Simulation summary

With PBEsol, we obtain for the V_Ge^0 defect (site 2 of 7) in C3Ge7Sn2 (Cm, no. 8) (periodic cell with 48 atoms) (remark: doubtful: it relaxed to a cell whose proportions differ from the given one's by over 8%) a density of states N(E) averaged over approximately EF ± 0.4 eV of 0.159 states/eV per atom.
With HISS, we obtain for a neutral Si vacancy (next to 1 Ni, 3 Si and 3 Ti) in TiNi2Si6 (P-3m1) (36-atom cell) a density of states N(E) averaged over approximately EF ± 0.4 eV of 0.212 states/eV per atom.
With r2SCAN+rVV10, we obtain for Co substituting for Ni in Hf3Fe2Ni (P4/mmm) (1 in 4) a density of states N(E) averaged over approximately EF ± 0.4 eV of 0.679 states/eV per atom.
With HSE12s, we obtain for calcium hexafluorotitanate (Fm-3m, no. 225) a computed energy gap of 7.67 eV.
With SCAN, we obtain for the In_Si defect (site 5 of 7) in 21R-silicon carbide (R3m, no. 160) (with 14.3% indium) (remark: doubtful) a total spin moment ms of the cell of 0.235 Bohr magnetons and a maximum atom-resolved spin moment of 0.130 Bohr magnetons.
With HSE12, we obtain for the (10-10) surface of ScPd4Ga2Al (R-3m) (3.8 Å film) a density of states N(E) averaged over approximately EF ± 0.2 eV of 0.317 states/eV per atom.
Calculations on the Ga_Sn defect (next to 6 Se) in SSe5Sn2Ta (P3m1, no. 156) (sublattice concentration 1/8) with r2SCAN+D3(BJ) yield a density of states N(E) averaged over approximately EF ± 0.4 eV of 0.288 states/eV per atom.
Calculations on the (001) face of silica (P21/c, no. 14) (12.3 Å thick film) with AM05 yield an electron affinity (EA) of 2.14 eV. Experimentally, SiO2 (phase not stated) has an electron affinity of 0.9 eV.